Computed values

The etch step *RuOCl2 + *Cl → RuOCl3(g) (the Ru is an adatom, and takes Cl from the terrace) on Ru(10-10) with a terrace Cl coverage of 1.1 nm⁻² (0.92 nm² slab cell) was studied in r2SCAN+rVV10 (remark: r2SCAN+rVV10's magnetism here may be an artefact), where its ruthenium-chlorine distance in the transition-state geometry, for the bond that forms equals 3.31 Å, its interatomic Ru-Cl distance in the activated complex (bond cleaved by the reaction) equals 3.71 Å and its lower bound on the imaginary frequency of the transition state equals 68 cm⁻¹.